{"formula": "sigma-5 (210)[001] symmetric tilt grain boundary in fcc Rh with Ta impurity", "case": "substituting for Rh 3.6 Å from the boundary plane, one solute atom per 0.81 nm²", "xc": "r²SCAN", "remark": "this method missed its lab check", "E_seg vs. substitutional solute in bulk Rh (E_seg < 0: segregation favored) [eV]": 0.08}
{"formula": "regular O atom (as a self-trapping site) near the interface of amorphous HfO2 on amorphous In3GaZn2O8", "case": "5.3 Å into the amorphous HfO2 from interface 2, at a site bonded to 2 Hf", "xc": "TASK", "remark": "one site in one model; shallow levels aren't counted", "charge state stable throughout the band gap of amorphous In3GaZn2O8 [e]": 0.00}
{"formula": "AlN (wurtzite), Zn content 12.5% and W content 4.17% of cation sites", "case": "stress-free, one quasi-random Al40Zn6W2N48 cell", "xc": "LDA", "remark": "not checked against measurements", "cell parameter a [Å]": 3.123, "lattice parameter c [Å]": 4.978}
{"formula": "cubic Y2O3", "sg": "Ia-3", "case": "interstitial Mo", "xc": "r2SCAN with HSE06 band edges", "remark": "a lower state may be missing; less sure for a partly filled d or f shell; an unsure finite-size correction; the host's gap may be too narrow", "(+6/+5) transition level above the valence band [eV]": 0.91, "(+6/+5) transition level below the conduction band [eV]": 4.75}
{"formula": "amorphous InGaZnO4", "case": "O atom (of a hydroxyl; neighbours Ga at 1.96 Å (which has 5 O), Zn at 2.12 Å (4 O), In at 2.40 Å (5 O); H at 0.996 Å; 1.0 Å from the defect) at interstitial H (charge +1; as a hydroxyl; nearest metals Ga at 2.5 Å, Zn at 2.6 Å, Zn at 2.7 Å, In at 2.7 Å and Zn at 3.1 Å)", "xc": "LAK ΔSCF on r2SCAN geometries", "remark": "a learned potential made the glass; without the cell's charged background, about 0.2 eV higher per unit of positive charge", "core-electron binding energy shift ΔCEBE of O 1s from the O mean in the defect-free film [eV]": 1.56}
{"formula": "tetragonal NbAs", "sg": "I41md", "case": "unsupported (112) film with a thickness of 0.45 nm, made, 4 atomic layers, unlike faces with the top one Nb-terminated", "xc": "RPBE on rescaled r2SCAN geometries", "remark": "not checked against measurements", "per-atom excess energy E_exc vs. bulk (0 K) [eV per atom]": 0.591, "excess energy normalized by the nominal surface area at 0 K [J/m2]": 1.19}
{"formula": "monoclinic P21/c HfO2 with uncompensated V_O on 3.12% of the O sites", "case": "clamped to the polar phase's (001) plane at +2% biaxial strain, in its own lowest orientation, Hf32O62 cell", "xc": "LDA", "remark": "not checked against measurements", "pseudocubic short-axis length [Å]": 5.065, "second-longest pseudocubic lattice parameter [Å]": 5.073, "maximum pseudocubic lattice parameter [Å]": 5.286}
{"formula": "gaseous SnCl2(py)", "case": "py: pyridine", "xc": "PBE0-D3(BJ)", "total dipole moment [D]": 7.66, "E_HOMO [eV]": -6.91, "calculated E_gap (HOMO-LUMO) [eV]": 4.74, "zero-point correction [kJ mol⁻¹]": 244.3, "standard molar entropy S°_m(298 K) [J/(mol K)]": 430, "calculated harmonic wavenumber of the strongest IR absorption band [cm-1]": 306}
{"formula": "wurtzite AlN", "case": "Zr dopant on an Al site (ZrAl), charge +1, no free-carrier scattering, averaged over directions", "xc": "PBEsol (partly with r2SCAN force constants) + T-matrix and Boltzmann transport", "remark": "the same calculation in r2SCAN missed its lab check on dopants that give free carriers; the defect's scattering is probably a little low", "lattice thermal conductivity κL (300 K, 1e17 defects/cm³) [W/mK]": 311, "lattice thermal conductivity at 300 K for a defect concentration of 1 × 10¹⁸ cm⁻³ [W/mK]": 301, "lattice thermal conductivity (LTC) with 1 × 10^19 defects/cm^3 at T = 300 K [W/mK]": 245, "lattice thermal conductivity at 300 K for a defect concentration of 1 × 10²⁰ cm⁻³ [W/mK]": 129, "lattice thermal conductivity at 300 K for a defect concentration of 1 × 10²¹ cm⁻³ [W/mK]": 40.8}
{"formula": "H-terminated Si(100)-(2×1) (one H per dimer atom)", "case": "band of the bend of CH bonded to two C and Hf (mixed with the rock of CH3 bonded to N; the 3rd highest in wavenumber of 6 such; 2 modes per cell) at the reacting site after the step Si-H* + HfCp(NMe2)3 → Si-Hf(C5H5)(NMe2)2* + HNMe2, 1.2 nm² cell", "xc": "rev-vdW-DF2", "remark": "not checked against measurements; the product may have lower forms", "IR band intensity per simulation cell (electric field along the surface normal) [km/mol]": 0.9}
{"formula": "2H-WS2", "sg": "P63/mmc", "case": "Si interstitial defect (Si_i)", "xc": "HSE06", "remark": "a lower state may be missing; this method missed its lab check", "(+2/+1) double donor level above the valence band [eV]": 0.86, "(+2/+1) double donor level below the conduction band [eV]": 0.73}
{"formula": "RuAl", "sg": "Pm-3m", "case": "step along [010] on the Al-ended (100) surface, unreconstructed, one layer high, from the vicinal (501) surface with terraces 14.9 Å wide, lowest-energy edge termination in PBEsol at midway chemical potentials, whose least coordinated atom is Al with 6 neighbours, with 0.5 more Al atoms per period than the crystal and its terraces would have, for the Al atom with 12 neighbours within 3.09 Å", "xc": "PBEsol", "outward relaxation perpendicular to the vicinal surface relative to the bulk-terminated position [Å]": -0.08, "average bond length change relative to bulk [%]": -1.3}
{"formula": "isolated neutral B–Tc atom pair", "case": "lowest electronic state found, classical scattering by the repulsive part of the potential, by centre-of-mass energy", "xc": "scalar-relativistic PBE0", "remark": "not checked against measurements", "transport cross section at 100 eV [Å²]": 2.30, "transport cross section at 300 eV [Å²]": 1.33, "transport cross section at 1000 eV [Å²]": 0.610, "transport cross section at 3000 eV [Å²]": 0.263}
{"formula": "cleavage of the Si-N bond in Si(NH2)F2-NHSiH3 (a Si3N4 model cluster) by aqueous F⁻", "case": "3 further explicit waters, etchant at 1 mol/L, an alternative to the lowest path found, associative path", "xc": "ωB97M-V/SMD//B3LYP-D4", "remark": "this method missed its lab check; ωB97M-V's Si-N barriers are far below those from measured etch rates", "Gibbs free energy barrier at 25 °C (largest rise from the reactants or any preceding minimum) [kJ mol⁻¹]": 63.0}
{"formula": "TMS-capped α-cristobalite SiO2(101) (2.4 OTMS/nm², 2.4 OH/nm²)", "case": "etch step (*O)Si(CH3)3 + HF(g) → (*O)SiF(CH3)2 + CH4(g) (HF replacing CH3), 1.63 nm² cell", "xc": "transition-state theory on RPBE//r2SCAN+rVV10", "remark": "r2SCAN+rVV10 missed its lab check on barriers", "log10(rate/s⁻¹) per free site, from the gas at 1 Torr and 25 °C": -25.2, "log10(rate/s⁻¹) per free site, from the gas at 1 Torr and 250 °C": -13.4, "log10(rate/s⁻¹) per free site, from the gas at 1 Torr and 600 °C": -7.0}
{"formula": "gaseous RuI3", "case": "name: ruthenium triiodide", "xc": "B2GP-PLYP-D3(BJ)//ωB97X-D3(BJ)", "remark": "not checked against measurements", "IE_v [eV]": 8.09, "adiabatic electron affinity (AEA) [eV]": 3.56}
{"formula": "reactant complex of the gas-phase abstraction Pt(CH3)2(cod) + Cl → Pt(cyclo[CH2CH2CHCHCH2CHCHCH])(CH3)2 + HCl", "case": "doublet; cod: 1,5-cyclooctadiene", "xc": "ωB97X-D3(BJ)", "C–H distance (bond broken in the reaction) [Å]": 1.10, "MBO(C–H) for the bond broken during the reaction": 0.92, "chlorine–hydrogen distance for the bond that the reaction forms [Å]": 2.73, "Cl-H MBO (bond formed on reaction)": 0.00}
{"formula": "clean (110) surface of tungsten", "case": "reaction Mo(CO)6 → Mo(CO)6* (between the inhibitors) at a full inhibitor layer of (dimethylamino)trimethylsilane (bound by SiMe3(NMe2) → SiC5H14N* + ½ H2; 2.0 per nm²), 1.48 nm² cell, gas at 10 Pa", "xc": "transition-state theory on rev-vdW-DF2//r2SCAN+rVV10", "remark": "not checked against measurements; from a constrained structure, not a true saddle; the inhibitors move aside, over an unknown barrier; the top may be a constrained point on the way into the layer; with estimated vibrations", "decadic logarithm of the rate coefficient in s⁻¹ for reaction out of the adsorbed state at 250 °C": 9.2}
{"formula": "β-Ga2O3", "sg": "C2/m", "case": "Al dopant on a Ga site next to a Ga interstitial (Al_Ga–Ga_i), charge +3, on the Ga site with 4 O at 1.84 to 1.87 Å, atom: Al with 6 O at 1.79 to 2.14 Å and 1 Ga at 2.49 Å, part of the defect", "xc": "PBEsol ΔSCF on r2SCAN geometries", "remark": "such values missed their lab check, which had only other elements", "Al 2p binding energy minus that of aluminum substituting for gallium in charge state 0 [eV]": 1.04}
{"formula": "gaseous BCl(NH2)", "case": "name: amidochloroboron", "xc": "ωB97M-V without VV10//ωB97X-D3(BJ)", "permanent electric dipole moment [D]": 2.61}
{"formula": "oxygen ingress at the (10-10) face of ruthenium", "case": "1.4 O atoms/nm², from its most stable site on the surface to that up to 2.15 Å deep", "xc": "RPBE + harmonic transition-state theory on rescaled rev-vdW-DF2 geometries and vibrations", "log₁₀ rate constant (s⁻¹) at 200 °C": -27.9, "log₁₀ rate constant (s⁻¹) at 300 °C": -20.9, "log₁₀ rate constant (s⁻¹) at 400 °C": -15.9}
{"formula": "tetragonal Zr5Te4", "sg": "I4/m", "case": "r2SCAN structure", "xc": "r2SCAN + Boltzmann transport with a constant relaxation time", "remark": "this method missed its lab check on Hall coefficients for a constant mean free path; a component's sign depends on the scattering that is assumed", "low-field Hall coefficient R0 for H ∥ a at T = 295 K [×10⁻¹⁰ m³/C]": 2.13, "295 K low-field ordinary Hall coefficient (B along c, electrons negative, holes positive) [×10⁻¹⁰ m³/C]": 8.83, "ordinary Hall coefficient R0 in the weak-field limit at 295 K, averaged over directions (negative for electron-like carriers) [×10⁻¹⁰ m³/C]": 4.37}
{"formula": "amorphous Al2O3/amorphous InGaZn4O7 heterostructure", "case": "Zn atom (bonded to 4 O at 1.89 to 2.07 Å and 1 Zn at 2.70 Å; 3.2 Å from the defect's centre; 4.4 Å into the amorphous InGaZn4O7 from the interface) at C on O's site with added H (charge +3; 1.8 Å into the amorphous InGaZn4O7 from the interface) in a stack", "xc": "HSE06 ΔSCF", "remark": "atoms' shifts narrowly missed their lab check; one small model of the interface; includes a wider rearrangement of the stack; a lower structure may be missing", "Zn 2p binding energy shift with respect to the same atom without the defect [eV]": 1.22}
{"formula": "cleavage of the SiFI–Br bond in gas-phase SiFBrI", "xc": "ωB97M-V//ωB97X-D3(BJ)", "remark": "not checked against measurements", "ΔE_diss(0 K) [eV]": 1.96}
{"formula": "amorphous InGaZnO_x (In/Ga/Zn molar ratio 3/1/2)", "case": "O atom (of a hydroxyl; neighbours Zn at 2.01 Å (which has 6 O), In at 2.18 Å (5 O), In at 2.36 Å (6 O); H at 0.967 Å; 0.97 Å from the defect) at interstitial H (charge +1; as a hydroxyl; nearest metals Zn at 2.4 Å, In at 2.5 Å, Ga at 2.6 Å, Ga at 2.9 Å and In at 2.9 Å)", "xc": "r2SCAN with a full core hole", "remark": "such values missed their lab check; a learned potential made the glass; includes a lasting rearrangement of the glass", "O K-edge NEXAFS onset shift referenced to the same atom without the defect [eV]": 1.69, "O K-edge absorption centroid shift relative to the same atom without the defect [eV]": 0.71}
{"formula": "amorphous Si3N4 surface with 4.3 NH2 nm⁻² and 4.3 NH nm⁻²", "case": "reaction [C2H3O2]* + Ru(cymene)(chd) → [C2H3O2]Ru(cymene)* + chd (Ru(cymene)(chd) = (1,3-cyclohexadiene)(p-cymene)ruthenium) at a full inhibitor layer of acetic acid (bound by AcOH + NH2* → C2H3O2* + NH3; 4.3 per nm²), 1.16 nm² cell", "xc": "r2SCAN+rVV10", "remark": "not checked against measurements; its edge-sharing tetrahedra may be unusually reactive; one patch of a glass that a learned potential made; the slab has a lower form", "reaction energy to the fully separated products, referenced to the separated reactants [eV]": 2.32}
{"formula": "bare Cu(111)", "case": "MoF6 adsorbed, 0.88 nm² cell", "xc": "transition-state theory on r2SCAN+rVV10", "activation energy for molecular desorption from the Arrhenius equation at 250 °C [eV]": 1.46, "log10 of the prefactor of molecular desorption in s⁻¹ at 250 °C": 15.4, "log10 k_des (k_des in s⁻¹) for desorption of the intact molecule at 150 °C": -2.0, "log10 k_des (k_des in s⁻¹) for desorption of the intact molecule at 250 °C": 1.4, "log10 k_des (k_des in s⁻¹) for desorption of the intact molecule at 350 °C": 3.6, "log10 k_des (k_des in s⁻¹) for desorption of the intact molecule at 450 °C": 5.2}
{"formula": "isolated neutral Rb–Zr atom pair", "case": "lowest electronic state found, spin-unrestricted", "xc": "scalar-relativistic r2SCAN", "expectation value of the total spin-squared operator S² at r = 1.3 Å": 3.76, "expectation value of the total spin-squared operator S² at r = 1.4 Å": 3.76, "expectation value of the total spin-squared operator S² at r = 1.5 Å": 3.99, "expectation value of the total spin-squared operator S² at r = 1.6 Å": 3.87, "expectation value of the total spin-squared operator S² at r = 1.8 Å": 3.78, "expectation value of the total spin-squared operator S² at r = 2 Å": 3.79}
{"formula": "porous OSG (SiCOH) network of composition Si27C18O45H54 with three Si atoms for every two methyl groups", "case": "one Ne atom, at one cell's bottleneck, centred 2.72 Å from the nearest atom of the undisturbed glass, closest contact Ne to H 2.74 Å", "xc": "r2SCAN on r2SCAN+rVV10 geometries", "remark": "not checked against measurements; the glass is a bond-switching model; the top is approximate, as no saddle converged", "gas permeation barrier, taken as the maximum insertion energy along the easiest path through the glass with respect to the free gas [eV]": -0.01, "diffusion barrier (highest point on the lowest-barrier path through the glass, relative to the lowest-energy site) [eV]": 0.04}
{"formula": "a-TiO2 with a surface OH coverage of 4.1 per nm²", "case": "dimethylbis(methylcyclopentadienyl)hafnium adsorbed, 1.46 nm² cell, gas at 10 Pa", "xc": "transition-state theory on r2SCAN+rVV10", "remark": "not checked against measurements; one patch of a glass that a learned potential made", "log10 of the fractional coverage of physisorbed or chemisorbed intact molecules in equilibrium with the gas at 250 °C, not counting reactions": -3.6}
{"formula": "tetragonal CuAl2", "sg": "I4/mcm", "case": "randomly located aluminum vacancy defects (V_Al), 2.9 per 100 lattice sites, or 4% of the Al sites", "xc": "r2SCAN on PBEsol geometries", "DOS at EF [states/(eV atom)]": 0.34}
{"formula": "tetragonal GeSi3", "sg": "P-4m2", "case": "Mg interstitial defect (Mg_i), an ordered alloy, with the pure elements as reservoirs", "xc": "rev-vdW-DF2 with HSE06 band edges", "remark": "a lower state may be missing; not checked against measurements", "defect formation enthalpy with the Fermi energy at midgap [eV]": 1.79, "lowest-formation-energy charge state at midgap [e]": 2}